V2MoFe [Fm-3m]
functional: SevenNet-0 (machine-learned potential)
K_0: 184 GPa

hexagonal CaLuS2 [P63/mmc]
functional: PET-OMAD-S (machine-learned potential)
K_0: 70 GPa

tetragonal Au2MoNb2 [I4/mmm]
functional: PBEsol
K_0: 214 GPa

monoclinic Mo3Ni2 [C2/m]
functional: r2SCAN
K_0: 259 GPa

rhombohedral CoNb2Ni3 [R-3m]
functional: HSE06
K_0: 235 GPa

SnSiS4 [I-4]
functional: r2SCAN
K_0: 22 GPa

orthorhombic As3SY4 [Cmmm]
functional: PBEsol
K_0: 87 GPa

cubic AuNiSb [F-43m]
functional: PBEsol
K_0: 128 GPa

Ni2Si3 [P63/mmc]
functional: PET-OMat-S (machine-learned potential)
K_0: 152 GPa

PtSnS [Pca21]
functional: PBEsol
K_0: 134 GPa

monoclinic ordered HfTe0.75Se0.25 [C2]
functional: PET-OMat-S (machine-learned potential)
K_0: 114 GPa

monoclinic Ba4SSr2Te5 [Cm]
functional: PBEsol
K_0: 35 GPa

TaNbAsP [Imm2]
functional: PBEsol
K_0: 197 GPa

cubic Ba2NbO6Sn [Fm-3m]
functional: MACE-MPA-0 (machine-learned potential)
K_0: 84 GPa

rhombohedral PbHfO3 (lead hafnium oxide) [R3c]
functional: PET-OMAD-S (machine-learned potential)
K_0: 121 GPa
experiment: PbHfO3 (orthorhombic perovskite, Pbam): bulk modulus = 142 GPa

cubic Ca3OZn [Pm-3m]
functional: HSE06
K_0: 48 GPa